| Compound | Symmetry | Method | Result | measured |
|---|---|---|---|---|
| 2H-GaP | - | PET-OMat-S (machine-learned potential) | elastic constant C44 39.48 GPa; Poisson's ratio (Hill average) 0.245; Vickers hardness (empirical estimate) 7.137 GPa; longitudinal speed of sound in a polycrystal 5.914 km/s; transverse speed of sound in a polycrystal 3.438 km/s; elastic Debye temperature 412.2 K | GaP (F-43m): Poisson's ratio 0.31 (single crystal), longitudinal speed of sound 6.3 km/s, transverse speed of sound 3.75 km/s; GaP (zinc-blende, F-43m): Knoop hardness 950 kgf/mm²; GaP (zincblende, F-43m): Debye temperature 445 K |
| KBa4Bi3O | I4/mcm | SevenNet-0 (machine-learned potential) | elastic constant C44 12.12 GPa; Poisson's ratio (Hill average) 0.280; longitudinal speed of sound in a polycrystal 2.616 km/s; transverse speed of sound in a polycrystal 1.446 km/s; elastic Debye temperature 140.5 K | - |
| CuNbO3 | R-3c | MACE-MPA-0 (machine-learned potential) | elastic constant C44 66.50 GPa; highest zone-centre vibration of the computed cell 733.8 cm⁻¹; Poisson's ratio (Hill average) 0.362; longitudinal speed of sound in a polycrystal 6.798 km/s; transverse speed of sound in a polycrystal 3.160 km/s; elastic Debye temperature 468.3 K | - |
| rock-salt HgS | Fm-3m | r²SCAN | elastic constant C44 25.27 GPa; Poisson's ratio (Hill average) 0.404; longitudinal speed of sound in a polycrystal 3.280 km/s; transverse speed of sound in a polycrystal 1.314 km/s; elastic Debye temperature 160.2 K | HgS (cinnabar, P3121): longitudinal speed of sound 2.4 km/s, transverse speed of sound 1.27 km/s; HgS (phase not stated): Debye temperature 152 K (calorimetric, extrapolated to 0 K) |